{"formula": "SiO2/Si(001) (model 4)", "case": "Si dangling bond (backed by three O) (charge 0; spin moment 1 μB; 3.3 Å into the amorphous SiO2 from the interface; nearest its centre are Si at 0.0 Å, O at 1.6 Å and O at 1.6 Å) in a stack", "xc": "PBEsol on HSE06 geometries", "remark": "atoms' shifts narrowly missed their lab check; one small model of the interface", "initial-state Si 2p binding-energy shift caused by the defect (one atom 0.0 Å from the defect's centre) [eV]": 0.31, "initial-state O 1s binding-energy shift caused by the defect (mean over 2 atoms 1.6 Å from the defect's centre, the lower in value of 2 sorts there) [eV]": 0.11, "initial-state O 1s binding-energy shift caused by the defect (one atom 1.6 Å from the defect's centre, the higher in value of 2 sorts there) [eV]": 0.15, "initial-state Si 2p binding-energy shift caused by the defect (one atom 2.9 Å from the defect's centre) [eV]": 0.03, "initial-state Si 2p binding-energy shift caused by the defect (mean over 2 atoms 3.0 Å from the defect's centre) [eV]": 0.03, "initial-state O 1s binding-energy shift caused by the defect (one atom 3.2 Å from the defect's centre) [eV]": 0.01}